| Crystal | Case | Theory | Result |
|---|---|---|---|
| Ga/Ta co-doped tetragonal ZrO2 (P42/nmc) with 6.25% Ga and 6.25% Ta on the cation sites | stress-free, one quasi-random Zr28Ga2Ta2O64 cell | r2SCAN+rVV10 | mean Bader charge on Ga atoms 2.00 e; mean Bader charge on Zr atoms 2.70 e; mean Bader charge on Ta atoms 3.04 e; mean Bader charge on O atoms -1.34 e |
| Nd-doped wurtzite GaN with Nd on 8.33% of cation sites | stress-free, one quasi-random Ga44Nd4N48 cell | r2SCAN+rVV10 | mean Bader charge on Ga atoms 1.65 e; mean Bader charge on Nd atoms 1.89 e; mean Bader charge on N atoms -1.67 e |
| monoclinic (P21/c) Hf0.5Zr0.5O2 with Ga on 18.8% of the cation sites and compensating vacancies on 4.69% of the O sites | stress-free, one quasi-random Hf13Zr13Ga6O61 cell | r2SCAN+rVV10 | mean Bader charge on Ga atoms 1.99 e; mean Bader charge on Hf atoms 2.71 e; mean Bader charge on Zr atoms 2.68 e; mean Bader charge on O atoms -1.34 e |
| Al-doped wurtzite Ga0.75Sc0.25N with Al on 25% of cation sites | stress-free, one quasi-random Ga24Sc12Al12N48 cell | r2SCAN+rVV10 | mean Bader charge on Ga atoms 1.64 e; mean Bader charge on Al atoms 2.49 e; mean Bader charge on Sc atoms 1.89 e; mean Bader charge on N atoms -1.92 e |
| layered hexagonal polymorph of GaN with its layers kept planar | clamped to the wurtzite phase's (0001) plane at -1% biaxial strain | r2SCAN+rVV10 | mean Bader charge on Ga atoms 1.71 e; mean Bader charge on N atoms -1.71 e |
| lithium- and niobium-codoped wurtzite GaN, with 4.17% and 4.17% of cation sites occupied, respectively | stress-free, one quasi-random Ga44Li2Nb2N48 cell | r2SCAN+rVV10 | mean Bader charge on Ga atoms 1.66 e; mean Bader charge on Li atoms 0.87 e; mean Bader charge on Nb atoms 2.38 e; mean Bader charge on N atoms -1.66 e |
| h-BN-like GaN with 33.3% Sc substitution on the cation sublattice, layers constrained to be planar | clamped to the wurtzite phase's (0001) plane at -1% biaxial strain, one quasi-random Ga32Sc16N48 cell | r2SCAN+rVV10 | mean Bader charge on Ga atoms 1.68 e; mean Bader charge on Sc atoms 1.87 e; mean Bader charge on N atoms -1.74 e |
| cubic rocksalt (B1) GaN with 8.33% ytterbium substitution on the cation sublattice | stress-free, one quasi-random Ga44Yb4N48 cell | r2SCAN+rVV10 | mean Bader charge on Ga atoms 1.73 e; mean Bader charge on Yb atoms 1.98 e; mean Bader charge on N atoms -1.75 e |
| h-BN-like GaN with 33.3% In substitution on the cation sublattice, layers constrained to be planar | clamped to the wurtzite phase's (0001) plane at -3% biaxial strain, one quasi-random Ga32In16N48 cell | r2SCAN+rVV10 | mean Bader charge on Ga atoms 1.61 e; mean Bader charge on In atoms 1.60 e; mean Bader charge on N atoms -1.61 e |
| cubic rocksalt (B1) Ga0.75Sc0.25N with 4.17% boron substitution on the cation sublattice | stress-free, one quasi-random Ga34Sc12B2N48 cell | r2SCAN+rVV10 | mean Bader charge on Ga atoms 1.71 e; mean Bader charge on Sc atoms 1.92 e; mean Bader charge on B atoms 2.24 e; mean Bader charge on N atoms -1.78 e |
| P21/c-phase Hf0.5Zr0.5O2 with 6.25% of cation sites Ga, 6.25% of cation sites Sc and 3.12% of O sites vacant to compensate charge | stress-free, one quasi-random Hf14Zr14Ga2Sc2O62 cell | r2SCAN+rVV10 | mean Bader charge on Ga atoms 2.01 e; mean Bader charge on Hf atoms 2.71 e; mean Bader charge on Zr atoms 2.68 e; mean Bader charge on Sc atoms 2.10 e; mean Bader charge on O atoms -1.35 e |
| magnesium- and niobium-codoped wurtzite GaN, with 8.33% and 4.17% of cation sites occupied, respectively | stress-free, one quasi-random Ga42Mg4Nb2N48 cell | r2SCAN+rVV10 | mean Bader charge on Ga atoms 1.66 e; mean Bader charge on Mg atoms 1.70 e; mean Bader charge on Nb atoms 2.37 e; mean Bader charge on N atoms -1.69 e |